## As₂SrZr (R3̄m, rhombohedral)
PBEsol results
heat of formation: -1.2 eV atom⁻¹

## Al₂O₂Se (I4/mmm, tetragonal)
r²SCAN+rVV10 results
DOS within ~0.2 eV of EF: 0.129 states/eV per atom

## Al₂O₆PbTi (P3̄m1, trigonal), at the lattice parameters of PbAl₂SiO₆
PBE+D3(BJ) results
remark: doubtful
DOS within ~0.2 eV of EF: 0.184 states/eV per atom

## GeNb₃Ni₃Si₂Sn (Pm, monoclinic)
PET-OMat-S (machine-learned potential) results
atomic volume: 16 Å³/atom

## Pd2Se3S (Pc)
r²SCAN results
calculated band gap Eg: 0.0 eV

## Ba₂Se₆TiZr (Pmm2, orthorhombic), under an applied pressure of 6 GPa
PET-OMat-S (machine-learned potential) results
atomic volume: 26 Å³/atom

## AsFZr (P6̄m2, hexagonal), under an applied pressure of 2 GPa
rev-vdW-DF2 results
calculated band gap Eg: 0.0 eV

## WMoSe2Te2 (P-6m2)
r²SCAN+D3(BJ) results
density ρ: 8.394 g/cm3
average nearest-neighbor distance: 2.626 Å
unit-cell parameter a: 3.408 Å
unit-cell parameter c: 13.62 Å
average Mo-site bond length (6 nearest neighbors): 2.697 Å

## Ba2FeNbO6 (Amm2), +1.6% biaxial strain in the (001) plane, other dimensions held
PBE results
magnetic moment: 0.4 μB per atom

## As₃In₄P (P4̄3m, cubic)
PBE+D3(BJ) results
heat of formation: -0.2 eV atom⁻¹

## AgHINa (P4mm, tetragonal), at the lattice parameters of KNaHI
HSE06@PBE results
calculated Eg (direct): 2.682 eV

## In₂S₃Sb₂Te₃ (Cm, monoclinic), at the lattice parameters of Bi₂Sb₂S₃Te₃
PBE+D3(BJ) results
remark: doubtful: the gap is so narrow that the bands may be crossed or inverted
calculated Eg (direct): 0.166 eV